Within r2SCAN, W at the Ge position (WGe) in cristobalite-type germanium dioxide [No. 92] (1/8 substitution) is found to have a substitution energy of 1.73 eV. Within r2SCAN, Si at the Bi position (SiBi) in Sc4BBi2 [No. 139] (1/10 substitution) is found to have a substitution energy of 0.45 eV. Within r2SCAN, I at the S position (IS) (site 2 of 2) in Zn2Cd2S3Se [No. 38] (1/12 substitution) is found to have a substitution energy of 1.97 eV. Within PBEsol, Cl at the O position (ClO) (site 1 of 7) in TaY3O7 [No. 2] (1/28 substitution) is found to have a substitution energy of 3.53 eV. Within optB88-vdW, Ga substituting for Ge (next to 4 Ni, 1 Pd and 4 Pt) in PdPtNi2Ge2 [P4mm] (1 in 8) (remark: doubtful: it includes the strain energy of another functional's geometry) is found to have a substitution energy of -0.42 eV. Hf at the Sr position (HfSr) in Cu2Ca2Sr [No. 127] (1/6 substitution) was studied in N12 (remark: doubtful: it includes the strain energy of another functional's geometry), where its substitution energy equals 0.85 eV. Within PBEsol, Tl at the Sn position (TlSn) in TiSn2O4 [No. 135] (1/8 substitution) is found to have a substitution energy of 1.33 eV. Within PBEsol, N at the O position (NO) (5-fold site) in NbCrSr2O6 [No. 12] (1/18 substitution) (remark: not the ground state) is found to have a substitution energy of 3.71 eV. Within PBEsol, Sb at the Ge position (SbGe) (6-fold site) in BaGe7P12 [No. 148] (1/14 substitution) is found to have a substitution energy of 0.76 eV. Bi at the Ca position (BiCa) in Cu2CaO3 [No. 59] (1/8 substitution) was studied in r2SCAN, where its substitution energy equals 4.59 eV. Br substituting for S (3-fold site) in Sb2STe2 [Cm] (1 in 6) was studied in HSE06+D3(BJ), where its substitution energy equals -0.25 eV. Ni at the Pd position (NiPd) in PdFeLa2O6 [No. 148] (1/4 substitution) was studied in HSE06 (remark: not the ground state; doubtful: the cells may differ in a second way, such as a distortion that only some of them made, so their differences needn't come from the stated change), where its substitution energy equals -3.55 eV. Within LDA, Ti at the In position (TiIn) in a sheet of InSbSe3 (1/4 substitution) (remark: doubtful: it includes the strain energy of another functional's geometry) is found to have a substitution energy of -1.24 eV. Within rVV10, Fe at the Sn position (FeSn) (3-fold site) in tritin tetroxide [No. 14] (1/12 substitution) is found to have a substitution energy of 1.94 eV. Co at the Ni position (CoNi) (site 3 of 3) in Ni5Mn2Ge [No. 55] (1/20 substitution) was studied in r2SCAN+rVV10 (remark: doubtful: it includes the strain energy of another functional's geometry), where its substitution energy equals 0.32 eV. Within PET-OMAD-S (machine-learned potential), Ge substituting for Si in Cu7Si [Fm-3m] (1 in 4) is found to have a substitution energy of 0.39 eV.